DFT results

With PBE, we obtain for Pb2Hg2S3Se (P3m1) an average electron effective mass of 0.13 mₑ.
Calculations on BaSrTi2O6 (P4/mmm) (+2.4% axial strain along [100] at fixed cross-section) with RPBE yield an average electron effective mass of 0.62 mₑ.
With PBEsol, we obtain for CdMg3S3Te (P3m1) an average electron effective mass of 0.20 mₑ.
With GLLB-SC, we obtain for RuFe3C4 (R3) (-1.5% biaxial strain parallel to (11-20)) (remark: doubtful) an average electron effective mass of 1.32 mₑ.
With PBE, we obtain for HfSiC2 (P3m1) (-2% uniaxial strain along [0001]) an average electron effective mass of 0.30 mₑ.
With PBE+D3(BJ), we obtain for LiAgCO3 (Cc) an average electron effective mass of 0.67 mₑ.
With LDA, we obtain for Ca2HfZrO6 (P4/mmm) an average electron effective mass of 0.49 mₑ.
With rev-vdW-DF2, we obtain for Ca3SnI8 (P3m1) an average electron effective mass of 0.41 mₑ.
With LDA, we obtain for SbSBr (Pnma) (+2.4% equibiaxial strain in (100), other strain components zero) (remark: doubtful: the k-points may have missed a band edge, or a crossing of bands) an average electron effective mass of 0.35 mₑ.
With PBEsol, we obtain for MgZn6O7 (R3m) an average electron effective mass of 0.15 mₑ.
With PBEsol, we obtain for La2Cl3Br3 (Pm) (remark: doubtful) an average electron effective mass of 4.03 mₑ.
Calculations on KF (Fm-3m) with SCAN yield an average electron effective mass of 0.54 mₑ.
Calculations on ordered AlSe0.5S0.5 (R3m) (+1.2% biaxial strain parallel to (0001)) with PBE+D3(BJ) yield an average electron effective mass of 0.48 mₑ.
Calculations on ordered In0.5Ga0.5Se (R3m) with PBE+D3(BJ) yield an average electron effective mass of 0.08 mₑ.
With PBEsol, we obtain for AuSbSSe (R3m) (at 3 GPa) an average electron effective mass of 0.24 mₑ.
Experimentally, SiO2 (amorphous) has an electron mass of 0.5 m_e (film, tunnelling effective mass, thermally grown thin oxide, Fowler-Nordheim tunnelling). With PBE, we obtain for alpha-quartz SiO2 (P3221) (-1% biaxial strain parallel to (0001)) an average electron effective mass of 0.71 mₑ.